DFT results

Q: What does HSE give for a triply Si-backbonded Si dangling-bond defect with additional H close to where Al<sub>2</sub>O<sub>3</sub> meets the (001) face of silicon (0.6 Å into the Si from interface 2, the lower (001) face of Si against Al2O3) (remark: one site in one model; a lower structure may be missing; this method missed its lab check)?
A: The binding energy referenced to interstitial hydrogen 7.9 Å inside the silicon (positive when bound, Fermi level at the silicon valence band edge) is 2.08 eV, the E<sub>b</sub> (relative to H_i at 7.9 Å depth in Si, E<sub>F</sub> = E<sub>V</sub> + E<sub>g</sub>/2 of Si, positive if bound) is 2.67 eV and the E<sub>bind</sub> w.r.t. interstitial H lying 7.9 Å into the Si (ε<sub>F</sub> = E<sub>CBM</sub> of Si, positive if exothermic) is 2.17 eV.